[rVV10] Al4SeS3H4 (P1) (remark: doubtful: the cell and its end members may not have kept one structure): formation energy referenced to the P1 phases of AlSeH and AlSH = 3.700 meV/atom